Simulation summary

Q: What does HSE06 hybrid DFT give for rhombohedral Sc6TeO12 (space group R-3) (remark: with a line 93% as strong at 427 cm⁻¹)?
A: The HSE06 frequency of the most intense IR mode is 374 1/cm.

Q: What does r2SCAN+rVV10 give for CsSrAsSe4 (space group P212121)?
A: The shear modulus is 9 GPa and the Young's modulus (Y) is 23 GPa.

Q: What does r2SCAN+rVV10 give for orthorhombic CuAlTeSe (space group P2221)?
A: The average volume per atom is 24 Å³ per atom.

Task: estimate the r2SCAN meta-GGA result for monoclinic Cs4CuCdSnAs (space group P21/m).
Answer: net magnetization 0.0 μB per atom

Q: What does r2SCAN+rVV10 give for monoclinic KAuS (space group C2/m)?
A: The net magnetization is 0.0 μB per atom.

Task: estimate the r2SCAN+U result for monoclinic La5Mo2O12 (space group C2).
Answer: calculated Eg^dir 1.52 eV and calculated SOC-corrected band gap 1.41 eV

Task: estimate the r2SCAN meta-GGA result for monoclinic Nb4Mo2C5 (space group C2/m).
Answer: shear modulus 154 GPa and Young's modulus (Y) 383 GPa

Q: What does AMSET without the carriers' screening of phonons (r2SCAN's bands fitted to HSE06's, with spin-orbit coupling) give for tetragonal CdSbP (space group P41212) (temperature: 600, bands: hse06, carriers: electrons, doping: 19)?
A: The μn at 600 K from AMSET is 42 cm² V⁻¹ s⁻¹, the AMSET-calculated n-type mobility at 600 K along the axis with the second-highest mobility is 53 cm² V⁻¹ s⁻¹, the relative contribution of polar optical phonons to electron scattering in the pure crystal at 600 K is 96 %, the electron POP scattering rate at 600 K (undoped crystal) is 57.3 per ps, the AMSET-calculated mobility at 600 K for an electron concentration of 10¹⁹ cm⁻³ is 32 cm² V⁻¹ s⁻¹ and the electrical conductivity σ calculated with AMSET for 10¹⁹ cm⁻³ electron doping at 600 K is 51 S/cm.